Calculated properties

ScInN2 (P-4m2, No. 115), (001) biaxial strain, ε∥ = +1%, ε⊥ = 0
functional: optB88-vdW
conduction-band effective mass: 0.27 m_0